| Compound | Symmetry | Case | Functional | Remark | Result |
|---|---|---|---|---|---|
| In2Ga4Te3S3 | - | sheet | DFT-LDA | doubtful | electron affinity 4.46 eV |
| HfTi2VSe8 (hafnium titanium vanadium selenide) | - | I on the Se site (next to 1 Hf and 2 Ti) in a sheet, 1 in 16 | HSE06 hybrid DFT | doubtful: this k-mesh is coarse for a metal | WF 6.19 eV |
| cubic niobium-tin | - | Ge on the Sn site, 1 in 8 | DFT (PBEsol) | - | density of states N(E) averaged over approximately EF ± 0.4 eV 1.125 states/eV per atom |
| YMn2Ga2C | P4/mmm | neutral C vacancy, 24-atom cell, from the pure elements | r2SCAN meta-GGA | - | defect formation energy 0.47 eV |
| hexagonal Ti7Co3 intermetallic | P63mc, No. 186 | neutral Ti vacancy (site 1 of 3), 40-atom cell, Ti-rich | r2SCAN meta-GGA | - | defect formation energy 2.15 eV |
| TiAl3-type VPd3(100) surface | - | 7.6 Å film | DFT (PBEsol) | not the ground state | calculated band gap Eg 0.00 eV |
| tetragonal Ca2Pt3AuGe4 (calcium platinum gold germanide) | P-4m2, No. 115 | neutral Ge vacancy (site 2 of 3), 30-atom cell | HSEsol | - | density of states N(E) averaged over approximately EF ± 0.4 eV 0.342 states/eV per atom |
| cubic NaLaRuH6 (sodium lanthanum ruthenium hydride) | F-43m, No. 216 | - | HSE06 hybrid DFT | - | calculated largest eigenvalue gap in the neighborhood of the Fermi level 3.664 eV; calculated highest occupied to lowest unoccupied eigenvalue gap 3.664 eV |